Calculated properties

melt-quenched amorphous InGaZnO4 (quench rate 3 K/ps), O atom (bonded to 1 In, 1 Ga and 1 Zn; 2.65 Å from the defect) at an O vacancy holding two H (charge +2; as one H on metal and a hydroxyl; the missing O was bonded to 1 In, 1 Ga and 2 Zn; nearest metals Ga at 1.9 Å, Zn at 2.1 Å, Zn at 2.5 Å, In at 2.6 Å and Ga at 3.5 Å); r²SCAN (remark: such values missed their lab check; a learned potential made the glass; includes a lasting rearrangement of the glass); ¹⁷O QCC (C_Q) 6.23 MHz; asymmetry parameter η of the electric field gradient tensor 0.24
BAs (space group F-43m, No. 216), negative Frank partial dislocation, Burgers vector 1/3⟨111⟩, line along ⟨110⟩, fault plane (111), core structure: 5/7 ring, with every atom fourfold, dipole array with cores 14 Å apart; HSE06 on r2SCAN geometries (remark: this method missed its lab check; the cell has little or no gap, so it may not be converged; an electronic state is unsure); E_HOMO − E_VBM(bulk) over both dislocation cores, with bulk Eg = 1.84 eV 0.25 eV; LUMO energy above the bulk valence-band edge, both cores considered, with a bulk bandgap of 1.84 eV 0.57 eV
He–Y pair (neutral atoms, isolated), for the lowest-energy unrestricted determinant found; scalar-relativistic CCSD(T) (remark: unlike r2SCAN's); net unpaired electron count at an internuclear distance of 0.9 Å 1
zinc-blende BP, Ni_B defect; r²SCAN (remark: this charge state isn't settled); QTAIM charge of the Ni atom with the defect in the -1 charge state -0.07 e
OH-terminated α-cristobalite SiO2(101), 4.9 single SiOH/nm², reaction O-H* + HfBr4 → O-HfBr3* + HBr (first ligand exchange), 1.63 nm² simulation cell; RPBE//r2SCAN+rVV10 (remark: not checked against measurements); ΔE_ads before reaction (negative if bound) 0.37 eV; energy of reaction between isolated reactants and isolated products 0.20 eV; reaction energy for the lowest-energy site found, between separated reactants and separated products 0.23 eV; product-complex energy relative to the separated reactants (products adsorbed, not yet desorbed) 0.19 eV; ΔE_des of the gaseous product 0.01 eV
bare monoclinic ZrO2(-111), ordered monolayer of the thiol C18H38S (R-SH → RS* + H*, R = octadecyl, H* on a surface anion); BEEF-vdW on rev-vdW-DF2 geometries (remark: not checked against measurements; a small difference, which magnifies errors; at one density or more, protons moved, so the layer isn't quite the equation's product); differential reaction energy per molecule from 2.25 to 4.51 molecules/nm² (negative = favorable) -1.0 eV
originally pristine β-phase Si3N4(10-10) surface that has adsorbed 1.5 HF per square nanometer, in-plane supercell area: 1.32 nm2; r2SCAN+rVV10 (remark: a rebuilt layer, which a real surface needn't reach); valence band edge of the top half of the slab, referenced to the vacuum level -5.45 eV; E_CBM − E_vac for the slab's top half -3.06 eV
gaseous RuF2(CO)4, name: tetracarbonyldifluororuthenium; ωB97M-V//ωB97X-D3(BJ); Ru 4d AO contribution to the ionized MO (vertical ionization) 52 %; F 2p AO contribution to the ionized MO (vertical ionization) 34 %; O 2p AO contribution to the ionized MO (vertical ionization) 7 %; root-mean-square orbital radius r_rms of the electron removed by vertical ionization 1.7 Å
hydroxyl-covered monoclinic HfO2(-111) with OH densities of 2.3 nm⁻² (terminal) and 2.3 nm⁻² (bridging), surface Hf atom (bonded to 6 O, and to O of the adsorbate; 1.6 Å below the adsorbate-free surface's top heavy atom) beside intact adsorbed SiMe3(OMe), adsorbate coverage of 0.76 per nm²; r2SCAN ΔSCF on r2SCAN+rVV10 geometries (remark: its lab check passed, but had no case like this; its calibration, in a metal, may not carry over; at best metastable, as a reacted form is lower; less sure for a transition metal in a compound); BE(Hf 4f7/2) relative to E_vac of the surface prior to adsorption (single-line experimental calibration) 21.60 eV
H2S on H-terminated Si0.5Ge0.5(100)-(2×1), with one H per dimer atom, 0.82 intact molecules per nm²; HSE06-D3//r2SCAN+rVV10 (remark: not checked against measurements; one random arrangement of the alloy); E_slab+ads − E_slab − E_ads,free -0.30 eV
thermal ALD of Al3Sc on Al/Sc-terminated Al3Sc(111) from ScCp3, then Al(CH3)3, then H2, doses: 10 Pa for 2 s then 100 Pa for 10 s then 100 Pa for 10 s, with 5 s purges; a mean-field microkinetic model on r2SCAN+rVV10//rev-vdW-DF2 (worse than guessing on published processes) (remark: this model missed its lab check; the precursor already loosens a ligand as it lands; the model has no sink for the precursor's carbon, so any that stays limits growth; saturation is unsure, as dense layers rebuild the surface; no growth of Al3Sc, with solid C favoured; that may be false, as this functional puts deposition too far uphill; not yet steady); net areal density of Al atoms added per cycle at 200 °C 0.099 atoms/nm²; net areal density of Sc atoms added per cycle at 200 °C 0.00 atoms/nm²
gas-phase ion-pair formation e⁻ + BMe2(CH2tBu) → BMe2⁺ + CH2tBu⁻ + e⁻; PBE0-D3(BJ)//ωB97X-D3(BJ) (remark: not checked against measurements); 0 K thermochemical threshold energy 10.20 eV
the gas-phase reaction [Cu(OiPr)]2 → 2 Cu(OiPr); PBE0-D3(BJ) (remark: not checked against measurements); ΔH_diss(298 K) 219.0 kJ/mol; entropy of reaction at 298 K and 1 bar 186 J/(mol K)
gaseous Te(SiMe3)2, name: bis(trimethylsilyl)tellurium; ωB97M-V without VV10//ωB97X-D3(BJ); total dipole moment 1.89 D
Si28B6P4O75 glass (a borophosphosilicate with Si, B and P in the atomic proportions 14:3:2), reaction P=O + H2O → P(OH)-OH of one molecule with one P=O bond, lowest identified by screening such bonds; r2SCAN+rVV10 (remark: this method missed its lab check on reaction energies; the glass is a bond-switching model); reaction energy ΔE referenced to the isolated molecule and the bare glass, negative if favorable -0.84 eV
atomic H adsorbate on dimer-reconstructed Si(100)-(2×1) carrying one F per dimer atom, 0.85 adsorbates per nm²; HSE06-D3//r2SCAN+rVV10 (remark: not checked against measurements; a bond of the surface opens); E_slab+ads − E_slab − E_ads,free -1.37 eV; Ead referenced to 0.5 H2 0.89 eV
Hf(NH)I2* fragmentation step giving HfI2* + NH* on a HfN(100) slab with an Hf/N mixed termination; harmonic transition-state theory on RPBE//rev-vdW-DF2 (remark: the program warned about an electronic state); log10 of the rate constant of the forward reaction in s⁻¹ at 200 °C -9.9; log10 of the rate constant of the forward reaction in s⁻¹ at 300 °C -5.9; log10 of the rate constant of the forward reaction in s⁻¹ at 400 °C -3.0; base-10 logarithm of the per-site reverse rate constant in s⁻¹ at 300 °C and unit coverages 6.2
aqueous cleavage of the Si-O bond of Si(OH)2-O in the ring Si(OH)2O(SiH2O)3 (a cluster model of SiO2) by OH⁻, 3 additional explicit water molecules, 1 M etchant, associative mechanism; ωB97M-V/SMD//B3LYP-D4 (remark: this method missed its lab check); effective activation Gibbs energy at 25 °C (maximum rise above the lowest preceding minimum, reactants included) 65.3 kJ/mol; common logarithm of the transition-state theory (TST) rate per bond per second in 1 molar etchant at 25 °C 1.3; log10 k_Eyring (second order, per bond, k in L mol⁻¹ s⁻¹, dilute limit, 25 °C) 5.4
hydroxylated (0001) surface of α-Al2O3 at a bridging OH coverage of 15.3 nm⁻², band of the bend of OH bonded to two Al (the 2nd highest in wavenumber of 3 such; 2 modes per cell) at the reacting site before the step O-H* + O-HfCl3* → (O)2HfCl2* + HCl (earlier: HfCl4 binds at O-H and loses Cl as HCl), slab model with a cell area of 1.4 nm²; GGA-PBEsol (remark: such values missed their lab check in r2SCAN+rVV10); intensity-weighted mean harmonic frequency 828 1/cm
amorphous InGaZnO_x (In/Ga/Zn molar ratio 2/1/1), H atom (of a hydroxyl; nearest O at 0.975 and 2.05 Å; its O has Ga at 1.92 Å (which has 5 O), Zn at 2.03 Å (5 O), In at 2.35 Å (4 O)) at interstitial H (charge -1; as a hydroxyl; nearest metals Ga at 2.4 Å, Zn at 2.6 Å, Ga at 2.6 Å, Ga at 2.6 Å and In at 2.9 Å); HSE06 on r2SCAN geometries (remark: such values missed their lab check, which had only other elements; a learned potential made the glass; the structure isn't a minimum in HSE06; metals trap two of the electrons, and in HSE06 such forms are almost never as stable as charge +1; includes a lasting rearrangement of the glass); C_Q(²H) 0.266 MHz; asymmetry parameter η of the electric field gradient tensor 0.05
V–Zn pair (neutral atoms, isolated), lowest-lying state found, measured from the free-atom dissociation limit; scalar-relativistic MP2 (remark: not checked against measurements); E_int at R = 0.25 Å 7528.7 eV; E_int at R = 0.3 Å 4864.1 eV; E_int at R = 0.35 Å 3322.4 eV; E_int at R = 0.4 Å 2370.7 eV; E_int at R = 0.45 Å 1662.7 eV; E_int at R = 0.5 Å 1168.1 eV
substitutional Ru–S vacancy complex, with Ru at the Mo site, in freestanding monolayer 2H-MoS2; HSE; stable charge state at midgap Fermi level 0.00 e; highest thermodynamically stable charge state 1 e; stable charge state, min. -1 e
C2H4 adsorbed on Ni(111); rev-vdW-DF2; nearest surface Ni distance from adsorbate C 1.97 Å; longest carbon-hydrogen bond length in the adsorbate 1.12 Å; intramolecular C–C bond length of the adsorbed species 1.44 Å
single K atom adsorbed on a suspended 2H-WS2 monolayer; r2SCAN+rVV10 (remark: depends on the cell's size; not checked against measurements); binding energy of the free neutral atom to the sheet (positive if bound) 1.63 eV
bimolecular gas-phase exchange AlF3 + Si2H6 → AlHF2 + SiH3SiH2F; transition-state theory with Eckart tunneling on PBE0-D3(BJ)//ωB97X-D3(BJ) (remark: not checked against measurements); log10 of the high-pressure-limit rate constant (cm³ molecule⁻¹ s⁻¹) at 100 °C -17.8; log10 of the high-pressure-limit rate constant (cm³ molecule⁻¹ s⁻¹) at 200 °C -16.9; log10 of the high-pressure-limit rate constant (cm³ molecule⁻¹ s⁻¹) at 300 °C -16.3; log10 of the high-pressure-limit rate constant (cm³ molecule⁻¹ s⁻¹) at 400 °C -15.9
reaction MoF6* + Si* → MoF5* + SiF* on the Mo(321) surface; harmonic transition-state theory on rev-vdW-DF2 (remark: this method missed its lab check on barriers; only an estimate, as no saddle converged; a reactant or product has no intact minimum); base-10 logarithm of the per-site reverse rate constant in s⁻¹ at 300 °C and unit coverages -12.3
GaAs, Zr_Ga defect, charge state +1, free-carrier scattering neglected, defect concentration 1 × 10²⁰ cm⁻³; r2SCAN + T-matrix and Boltzmann transport (remark: this method missed its lab check on dopants that give free carriers); LTC at 300 K with the defect modelled solely by its mass difference ΔM 40.6 W/mK
bimolecular gas-phase exchange TiCl4 + BH3 → TiHCl3 + BH2Cl; collision-limit rate theory on CCSD(T)//ωB97X-D3(BJ) (remark: not checked against measurements; no saddle was found, and the real rate may be far lower); upper limit to log₁₀ k at 100 °C (high-pressure limit, k in cm³ molecule⁻¹ s⁻¹) -18.4; upper limit to log₁₀ k at 200 °C (high-pressure limit, k in cm³ molecule⁻¹ s⁻¹) -16.1; upper limit to log₁₀ k at 300 °C (high-pressure limit, k in cm³ molecule⁻¹ s⁻¹) -14.6; upper limit to log₁₀ k at 400 °C (high-pressure limit, k in cm³ molecule⁻¹ s⁻¹) -13.5
GeCl4/NiSi(010), clean surface, Pnma setting (b shortest), 0.89 intact molecules per nm²; r2SCAN+rVV10 (remark: partly dissociated, with a bond stretched by over 18%; the thin slab distorts; the surface is metastable, as it has a lower form; at best metastable, as a reacted form is lower in r2SCAN+rVV10); minimum Ge-Si distance between adsorbate Ge and surface Si 2.51 Å; minimum Cl-Ni distance between adsorbate Cl and surface Ni 2.29 Å; minimum Cl-Si distance between adsorbate Cl and surface Si 2.23 Å; largest change in d(Ge–Cl) from the free to the adsorbed molecule 0.439 Å
a shorted capacitor of polar (Pca21) Hf0.5Zr0.5O2 (001) between V(110) electrodes, 8 cation planes thick, ordered alloy, bcc V strained to fit the film, abrupt single-domain model, polarization counted from cubic fluorite, at the interface that the polarization points away from; r2SCAN+rVV10 (remark: not checked against measurements); d(outermost film cations–first electrode plane) 2.70 Å; out-of-plane buckling of the electrode's atomic layer adjacent to the film 0.31 Å; σ_Bader (electrode half next to the interface) 4.70 e/nm²; mean O Bader charge (outermost O sites of the film) -1.36 e; Δz_max of the film's O beyond its outermost cations 1.46 Å
amorphous gallium zinc oxide with an atomic Ga:Zn ratio of 1:5, O atom (bonded to 4 Zn; 2.70 Å from the defect) at an O vacancy holding two H (charge 0; as two H on metals; the missing O was bonded to 4 Zn; nearest metals Zn at 1.7 Å, Zn at 1.8 Å, Zn at 2.8 Å, Zn at 2.9 Å and Zn at 3.7 Å); r²SCAN (remark: such values missed their lab check; a learned potential made the glass); ¹⁷O QCC (C_Q) 1.39 MHz; asymmetry parameter η of the electric field gradient tensor 0.84
the gas-phase dissociation SiMe3(nPr) → SiMe3 + nPr; r2SCAN-D4//ωB97X-D3(BJ) (remark: not checked against measurements); BDE at 0 K 3.44 eV